Computed values

When niobium molybdenum nitride (NbMo3N4) (P2/m, No. 10) is calculated with r²SCAN, the ⟨d⟩ from the Nb site to its 6 NNs is 2.200 Å.
We ran HSE06@PBE on Sn2Ge3SiN8 (Cm, No. 8) (uniaxial [001] strain of +1.2%) and found that its calculated band gap Eg is 2.23 eV.
When lithium iron selenide (Li2FeSe3) (Cm, No. 8) is calculated with GGA-PBEsol (remark: doubtful), the max. atomic spin moment ms is 2.419 Bohr magnetons.
We ran GGA-PBE on intermetallic ScHf5 (P-62m, No. 189) (at 2 GPa) and found that its D(E) averaged from about 0.2 eV below to about 0.2 eV above EF is 0.656 states/eV per atom.